First-principles data

| Crystal | Space group | Case | Method | Remark | Result |
|---|---|---|---|---|---|
| MoW₂VSi₈ | P4/mmm, no. 123 | Sb on the Si site (next to 5 Si, 4 V and 1 W), 1-in-32 replacement | vdW-DF3-opt1 | - | near-Fermi-level density of states (DOS, window half-width ≈ 0.4 eV) 0.223 states/eV per atom |
| Au4Cu2Zn3 | C2/m | - | WC | - | near-Fermi-level density of states (DOS, window half-width ≈ 0.4 eV) 0.276 states/eV per atom |
| Nb3W6TaMo2 | Immm | - | rev-vdW-DF2 | - | near-Fermi-level density of states (DOS, window half-width ≈ 0.4 eV) 0.487 states/eV per atom |
| MnRhCoGe | F-43m | Ga substituting for Co, 12.5% Ga | MS1 | - | near-Fermi-level density of states (DOS, window half-width ≈ 0.4 eV) 0.316 states/eV per atom; spin polarization near EF 57.84 %; total magnetic moment per cell 40.01 Bohr magnetons; largest local magnetic moment (spin contribution) 3.554 Bohr magnetons |
| AlFe₂Hf | P4/mmm, no. 123 | Zr on the Hf site, 12.5% Zr doping | GGA-PBEsol | - | near-Fermi-level density of states (DOS, window half-width ≈ 0.4 eV) 1.062 states/eV per atom; spin polarization near EF -40.08 %; total magnetic moment per cell 5.894 Bohr magnetons; largest local magnetic moment (spin contribution) 0.441 Bohr magnetons |
| Hf₅Ge₃ | P6₃/mcm, no. 193 | - | r²SCAN | - | near-Fermi-level density of states (DOS, window half-width ≈ 0.4 eV) 0.457 states/eV per atom |
| Y3PtAuAgIn3 | P3 | neutral Ag-on-In antisite, 27-atom cell | optPBE-vdW | doubtful | near-Fermi-level density of states (DOS, window half-width ≈ 0.4 eV) 0.495 states/eV per atom |
| RhY₂Si₂ | C2/m, no. 12 | Pt on the Rh site, 1-in-6 replacement | r2SCAN+SOC | - | near-Fermi-level density of states (DOS, window half-width ≈ 0.4 eV) 0.560 states/eV per atom |